Simulation summary

When CaAl2Se2S2 in Cccm, No. 66 is calculated with r2SCAN+rVV10, the theoretical density is 3.22 g cm⁻³, the decomposition energy (negative if stable) is 16 meV per atom and the energy of cohesion is 4.54 eV atom⁻¹. When Sc4In3Al in P4/mmm, No. 123 is calculated with r²SCAN, the rigidity modulus is 44 GPa and the elastic modulus is 111 GPa.